CrCuHfS4 (Imma, orthorhombic), at a temperature of 300 K by DFT (r2SCAN) => frequency below which phonons contribute 50% of κ_L 38 cm-1, frequency below which phonons contribute 90% of κ_L 121 cm-1
tetragonal Ru2Si3, p-type transport by r2SCAN + spin-orbit coupling (remark: The undoped crystal's own electrons and holes change the coefficient by 10 μV/K or more up to 10¹⁸ per cm³ at 600 K and up to 10¹⁹ at 900 K, and the second set's often at heavier doping and lower temperature too. Those values hang on the gap, and on giving electrons and holes the same relaxation time. HSE06 gives these bands a gap of 0.87 eV) => maximum PF/τ at room temperature with a Seebeck coefficient of at least 100 μV/K in magnitude 3.3 ×10¹⁰ W/(m K² s), maximum PF/τ at 600 K with a Seebeck coefficient of at least 100 μV/K in magnitude 16 ×10¹⁰ W/(m K² s)